DFT results

Compound  Space group  Functional  Result
SrTi3Bi4  Fmmm  r2SCAN+rVV10  Sr 4d partial density of states at the Fermi level per eV per Sr atom 0.10; Ti 3d partial density of states at the Fermi level per eV per Ti atom 0.66; Bi 6s partial density of states at the Fermi level per eV per Bi atom 0.005; Bi 6p partial density of states at the Fermi level per eV per Bi atom 0.12
Ba(SCN)Cl  P21/m, No. 11  r2SCAN  barium 5p occupation number per atom 6.0; mean energy of the filled barium 5p states measured from the valence band edge -11.34 eV; carbon 2p occupation number per atom 2.1; mean energy of the filled carbon 2p states measured from the valence band edge -3.91 eV; nitrogen 2p occupation number per atom 3.8; mean energy of the filled nitrogen 2p states measured from the valence band edge -3.17 eV
Mg2Au5Ga  I4/mmm  r2SCAN  shortest Au–Au distance 2.85 Å; minimum Au–Ga interatomic distance 2.85 Å; minimum Mg–Au interatomic distance 2.85 Å
Sr2AuGa3Al4  P-4m2  r2SCAN  R(450 nm) 59 %; R(550 nm) 58 %; R(633 nm) 55 %; R(650 nm) 53 %